First-principles data

| Compound | Symmetry | Theory | Result |
|---|---|---|---|
| Hf4Ti2C3S3 | C2/c | r2SCAN | electrons per atom (filled shells, Hf 5d) 3.0; electrons per atom (filled shells, Ti 3d) 2.8; band centre from the Fermi level (filled shells, Ti 3d) -3.00 eV; electrons per atom (filled shells, C 2p) 3.4; band centre from the Fermi level (filled shells, C 2p) -3.90 eV; electrons per atom (filled shells, S 3p) 4.6 |
| Ni7GaP2 | I4/mmm | r2SCAN | electrons per atom (filled shells, P 3p) 3.9; band centre from the Fermi level (filled shells, P 3p) -5.86 eV |
| Ca2NiRhGa | Imm2 | r2SCAN | electrons per atom (filled shells, Ni 3d) 9.0; band centre from the Fermi level (filled shells, Ni 3d) -1.50 eV; electrons per atom (filled shells, Rh 4d) 8.7; band centre from the Fermi level (filled shells, Rh 4d) -2.17 eV; electrons per atom (filled shells, Ga 4s) 1.5; band centre from the Fermi level (filled shells, Ga 4s) -6.58 eV |
| YCu2In5 | Immm | r2SCAN | electrons per atom (filled shells, In 5p) 2.2; band centre from the Fermi level (filled shells, In 5p) -3.85 eV |
| Ag13Sb2 | P-1 | r2SCAN | electrons per atom (filled shells, Ag 4d) 9.9; band centre from the Fermi level (filled shells, Ag 4d) -4.90 eV; electrons per atom (filled shells, Sb 5s) 1.8; band centre from the Fermi level (filled shells, Sb 5s) -9.58 eV; electrons per atom (filled shells, Sb 5p) 3.9; band centre from the Fermi level (filled shells, Sb 5p) -3.63 eV |
| Y2NI3 | C2/m | r2SCAN+rVV10 | electrons per atom (filled shells, Y 4d) 1.5; band centre from the valence band top (filled shells, Y 4d) -2.03 eV; electrons per atom (filled shells, N 2p) 4.1; band centre from the valence band top (filled shells, N 2p) -1.38 eV; electrons per atom (filled shells, I 5p) 5.3; band centre from the valence band top (filled shells, I 5p) -2.06 eV |
| LaCeS2F2 | P4mm | r2SCAN | electrons per atom (filled shells, La 5d) 1.2; band centre from the valence band top (filled shells, La 5d) -4.15 eV; electrons per atom (filled shells, La 4f) 0.2; band centre from the valence band top (filled shells, La 4f) -3.43 eV; electrons per atom (filled shells, Ce 5d) 1.2; band centre from the valence band top (filled shells, Ce 5d) -4.10 eV |
| BaSrAl2Ge2 | P-3m1 | r2SCAN | electrons per atom (filled shells, Ge 4p) 3.5; band centre from the Fermi level (filled shells, Ge 4p) -2.90 eV |
| LaPt2Zn4 | P42/mnm | r2SCAN | electrons per atom (filled shells, Zn 3d) 10; band centre from the Fermi level (filled shells, Zn 3d) -7.51 eV |
| Ta3VSe6 | P6_322 | r2SCAN | electrons per atom (filled shells, Ta 5d) 4.1; band centre from the Fermi level (filled shells, Ta 5d) -3.18 eV; electrons per atom (filled shells, V 3d) 3.8; band centre from the Fermi level (filled shells, V 3d) -2.22 eV; electrons per atom (filled shells, Se 4p) 4.4; band centre from the Fermi level (filled shells, Se 4p) -4.25 eV |
| K2CdBe2S4 | C2/m | r2SCAN | electrons per atom (filled shells, K 3p) 6.0; band centre from the valence band top (filled shells, K 3p) -14.00 eV; electrons per atom (filled shells, Cd 4d) 10; band centre from the valence band top (filled shells, Cd 4d) -8.08 eV; electrons per atom (filled shells, S 3p) 4.9; band centre from the valence band top (filled shells, S 3p) -2.63 eV |
| Ca2Ag2USe6 | C2/m | r2SCAN+rVV10 | electrons per atom (filled shells, Ag 4d) 9.8; band centre from the valence band top (filled shells, Ag 4d) -3.70 eV; electrons per atom (filled shells, U 6d) 2.9; electrons per atom (filled shells, U 5f) 2.8; band centre from the valence band top (filled shells, U 5f) -1.34 eV; electrons per atom (filled shells, Se 4p) 4.7 |
| Y2ScCBi | P4/mmm | r2SCAN | electrons per atom (filled shells, Y 4d) 2.1; electrons per atom (filled shells, Sc 3d) 1.8; band centre from the Fermi level (filled shells, Sc 3d) -2.10 eV; electrons per atom (filled shells, C 2p) 3.4; band centre from the Fermi level (filled shells, C 2p) -2.77 eV; electrons per atom (filled shells, Bi 6s) 1.6 |
| NaAuGa3 | I4mm | r2SCAN | electrons per atom (filled shells, Au 5d) 9.6; band centre from the Fermi level (filled shells, Au 5d) -5.06 eV; electrons per atom (filled shells, Ga 4s) 1.2; band centre from the Fermi level (filled shells, Ga 4s) -6.25 eV; electrons per atom (filled shells, Ga 4p) 2.2; band centre from the Fermi level (filled shells, Ga 4p) -3.45 eV |
| ScRh6Ir | Fm-3m | r2SCAN | electrons per atom (filled shells, Sc 3d) 1.8; band centre from the Fermi level (filled shells, Sc 3d) -2.98 eV; electrons per atom (filled shells, Rh 4d) 8.2; band centre from the Fermi level (filled shells, Rh 4d) -2.93 eV; electrons per atom (filled shells, Ir 5d) 7.8; band centre from the Fermi level (filled shells, Ir 5d) -3.46 eV |
| K2CuPt2O6 | C2/m | r2SCAN+U | electrons per atom (filled shells, K 3p) 5.9; band centre from the valence band top (filled shells, K 3p) -13.08 eV; electrons per atom (filled shells, Cu 3d) 9.2; band centre from the valence band top (filled shells, Cu 3d) -3.52 eV; electrons per atom (filled shells, Pt 5d) 7.7; band centre from the valence band top (filled shells, Pt 5d) -3.56 eV |